DFT results

Within PBE, CdAlInTe4 (I-4) (at 1 GPa) is found to have a V/N of 34.1 Å³/atom.